{"compound": "Hf4N5", "space_group": "I4/m", "system": "neutral N vacancy (V_N) (5-fold site), N-rich limit, 36-atom supercell", "method": "HSE06 hybrid DFT", "remark": "doubtful: it includes the strain energy of another functional's geometry", "formation energy E_f [eV]": 3.70}
{"compound": "Zr5Al2Sb", "space_group": "Fmmm", "system": "Bi substituting for Sb, 1 in 4", "method": "HSE06 hybrid DFT", "remark": "doubtful: it includes the strain energy of another functional's geometry", "substitution energy [eV]": 0.89}
{"compound": "Ba4PBiO", "space_group": "I4mm", "method": "DFT (PBEsol)", "Θ_D (elastic) [K]": 180.8}
{"compound": "Sr2Mg5In3", "space_group": "P-4m2", "system": "neutral Mg vacancy (site 4 of 4), 30-atom cell", "method": "DFT-LDA", "DOS near E_F (about ±0.4 eV) [states/eV per atom]": 0.499}
{"compound": "K3ScTa2O9", "space_group": "P-3m1", "system": "W-on-Ta substitution (W_Ta), 1 of 6 replaced", "method": "r2SCAN meta-GGA", "substitution energy [eV]": 0.20}
{"compound": "Ag3GaAl2", "space_group": "Pmmn", "method": "DFT (PBEsol)", "remark": "without LO-TO splitting", "highest-frequency Γ mode without LO–TO splitting [cm⁻¹]": 267}
{"compound": "EuCdPb", "space_group": "P63mc", "system": "(11-20) surface, 10.0 Å film", "method": "DFT (PBEsol)", "magnetic moment per atom [μB per atom]": 2.34}
{"compound": "CrPt4Cu3", "space_group": "C2/m", "method": "HSE12s", "remark": "doubtful: the average over energy may be far from the value at the Fermi level itself, and can even change the other way", "spin polarization near E_F [%]": 8.96}